Computed values

H_ad on Cp/Ru(10$\bar{1}$5) with a Cp surface density of 1.8 nm⁻², slab cell with a surface area of 1.69 nm²
functional: RPBE//rev-vdW-DF2
remark: the same calculation in rev-vdW-DF2 missed its lab check on clean surfaces; the clean surface's cell may differ in width
change in adsorption energy from the clean surface (positive if weaker): 0.02 eV

Mo(N(CH3)2)4 adsorbed on Mo(321) precovered with 10.8 H per nm², 1.67 nm² cell
functional: optB88-vdW//rev-vdW-DF2
remark: the same calculation in rev-vdW-DF2 missed its lab check on clean surfaces; an adsorbed state may be short-lived
change in adsorption energy from the clean surface (positive if weaker): 1.46 eV